Q: What does HSE06 give for a vacancy of Al next to a vacancy of O in θ-Al2O3 [C2/m] (charge 0, spin 1/2, on the Al site with 4 O at a mean 1.77 Å and the O site with 3 Al at a mean 1.83 Å, about Cs symmetry, nucleus: O with 2 Al at 1.89 Å, with the most spin)?
A: The p-projected spin magnetization within the atom's PAW sphere is 0.711 electrons.

Task: estimate the GGA-PBEsol result for the Σ41 (443)[1-10] symmetric tilt grain boundary in CsCl-type RuAl (remark: not checked against measurements).
Answer: ideal work of separation 4.57 J/m2

Task: estimate the BEEF-vdW on rev-vdW-DF2 geometries result for an ordered monolayer of the phosphonic acid C12H11O3P (R-PO(OH)2 → RPO3H* + H*, R = biphenyl-4-yl, H* on a surface anion) on adsorbate-free anatase TiO$_{2}$(101) (3.45 molecules/nm², 2 per cell) (remark: this kind of calculation missed its lab check; such changes were mostly too negative).
Answer: coating-induced work function change Δφ from the vacuum level shift under flat-band conditions -1.54 eV

Q: What does r²SCAN give for a vacancy on the Al sublattice in ZrAl [Cmcm, no. 63]?
A: The defect relaxation volume (96-site supercell) is -5.2 Å³.

Q: What does PBEsol on HSE06 geometries give for Hf-site Mo in monoclinic HfO$_{2}$ (charge -2, spin 1, about C1 symmetry, nucleus: Mo with 6 O at 2.06 to 2.36 Å, part of the defect and with the most spin) (remark: this charge is never the stable one)?
A: The Voronoi atomic spin population ρ is 1.681 electrons.

Q: What does r2SCAN+rVV10 give for the coincidence interface of RuAl(110) with Ti(0001) (commensurate 10:18 supercell, rotated 5.3°, with Ti strained -2.2%/-4.2%) (remark: not checked against measurements; an idealized interface; the partner is strained, as a thick film wouldn't be)?
A: The work of separation on the RuAl side of the interface, with the RuAl interfacial layer left behind is 4.75 J/m2.

Q: What does ωB97X-D3(BJ) give for gaseous Mo(C2H4)(CO)3⁺ (doublet, cation of: tricarbonyl(ethylene)molybdenum)?
A: The min. Mo-C distance (centre to ligand) is 1.972 Å, the largest Mo–C separation between centre and ligand is 2.417 Å, the min ∠C-Mo-C is 82 °, the largest ∠C–Mo–C is 90 °, the smallest C-Mo-C2H4 angle is 95 degrees and the largest C-Mo-C2H4 angle is 175 degrees.

Task: estimate the scalar-relativistic MP2 result for a two-atom system of uncharged Ti and Ta in free space (lowest state found, impact parameter b = 0, vs. E$_{cm}$) (remark: not checked against measurements; lacks spin-orbit coupling, which matters here; far from CCSD(T), as second order isn't enough).
Answer: minimum internuclear distance at a collision energy of 10 eV 1.415 Å and minimum internuclear distance at a collision energy of 30 eV 1.262 Å

Q: What does HSE06 give for orthorhombic OsB$_{2}$ [Pmmn, no. 59] (r²SCAN geometry, a < c < b setting)?
A: The resistivity–mean free path product for transport along a, constant-λ approximation is 24.0 ×10⁻¹⁶ Ω m², the (ρ₀λ)_b, constant mean free path is 12.8 ×10⁻¹⁶ Ω m², the resistivity–mean free path product for transport along c, constant-λ approximation is 20.0 ×10⁻¹⁶ Ω m² and the ratio λ/⟨σ⟩ of mean free path to direction-averaged conductivity (constant λ) is 17.6 ×10⁻¹⁶ Ω m².

Q: What does PBE0-D3(BJ) give for the gas-phase reaction CH3CH2C(O)CHCHCCH → CH2C(O)CHCHCCH + CH3 (remark: not checked against measurements)?
A: The reaction enthalpy at 298 K is 341.5 kJ/mol and the entropy of reaction at 298 K and 1 bar is 166 J/(mol K).

Q: What does r2SCAN+rVV10 give for the (10-10) C surface [P6$_{3}$/mmc, no. 194] (graphitic structure, 17.0 Å slab, relaxed in the 1×1 cell, a cut that shares one atomic plane's atoms between the two sides) (remark: may depend on the slab's thickness; r2SCAN probably overstates the clean faces' magnetism)?
A: The work function Φ is 4.50 eV.
Experimentally, C (graphite) has a work function of 4.7 eV (clean surface before potassium adsorption).

Q: What does harmonic transition-state theory on rev-vdW-DF2 give for the fragmentation of surface-bound Al(N(CH₃)₂)Cl₂ into AlCl₂ and N(CH₃)₂ adsorbates on the aluminum-terminated (110) facet of Al₃Ti (remark: this method missed its lab check on barriers)?
A: The log10 of the rate constant of the forward reaction in s⁻¹ at 200 °C is 4.0, the log10 of the rate constant of the forward reaction in s⁻¹ at 300 °C is 5.7, the log10 of the rate constant of the forward reaction in s⁻¹ at 400 °C is 6.9, the common logarithm of the rate constant of the back reaction in s⁻¹ per site, at 300 °C and unit coverages is 7.7 and the log10 of the fraction of gas-phase collisions with the surface that lead to reaction at 300 °C is 0.0.